surface-bound PF3 on the (111) facet of rhodium (surface cell area 1.01 nm²) was studied in rev-vdW-DF2 (remark: a forced packing, past saturation), where its average adsorption energy per adsorbate at a coverage of 7.0 nm⁻² (negative if bound) equals -1.06 eV.

Within rev-vdW-DF2, an adlayer of dmbd on Ru(10-11) (1.59 nm² cell, dmbd: 2,3-dimethylbutadiene) (remark: not checked against measurements) is found to have an average adsorption energy per adsorbate at a coverage of 0.6 nm⁻² (negative if bound) of -2.75 eV, an average adsorption energy per adsorbate at a coverage of 1.3 nm⁻² (negative if bound) of -2.65 eV, an average adsorption energy per adsorbate at a coverage of 1.9 nm⁻² (negative if bound) of -2.59 eV, an average adsorption energy per adsorbate at a coverage of 2.5 nm⁻² (negative if bound) of -2.52 eV, an average adsorption energy per adsorbate at a coverage of 3.2 nm⁻² (negative if bound) of -1.95 eV and an average adsorption energy per adsorbate at a coverage of 3.8 nm⁻² (negative if bound) of -1.55 eV.

surface-bound AlCl on the (111) facet of iridium (surface cell area 1.03 nm²) was studied in rev-vdW-DF2 (remark: not checked against measurements; at best metastable in rev-vdW-DF2), where its average adsorption energy per adsorbate at a coverage of 12.6 nm⁻² (negative if bound) equals -2.80 eV.

an adlayer of PhEt on Mo(321) (1.67 nm² cell, PhEt: ethylbenzene) was studied in rev-vdW-DF2 (remark: not checked against measurements), where its average adsorption energy per adsorbate at a coverage of 0.6 nm⁻² (negative if bound) equals -2.61 eV, its average adsorption energy per adsorbate at a coverage of 1.2 nm⁻² (negative if bound) equals -2.61 eV, its average adsorption energy per adsorbate at a coverage of 1.8 nm⁻² (negative if bound) equals -2.60 eV and its average adsorption energy per adsorbate at a coverage of 2.4 nm⁻² (negative if bound) equals -2.24 eV.